Computed values

At the r²SCAN+rVV10 level, rhombohedral PbSnCl$_6$ in R-3 shows a CBM effective mass of 1.60 mₑ. According to r²SCAN, monoclinic Na$_3$GeS$_3$ in P2$_1$/c has a ΔE$_f$ of -1.1 eV atom⁻¹. According to r²SCAN, trigonal CeY$_2$N$_3$ in P-3m1 has an electron occupation of the 2p subshell per nitrogen atom of 4.1 and a DOS-weighted average of E − E$_F$ over occupied N 2p states of -2.97 eV. According to r²SCAN, Rh2CrGe in Fm-3m has a CIELAB lightness of 76, an a* coordinate in CIELAB color space of -4, a yellowness (b*) of 0.00 and a chroma C* of 4.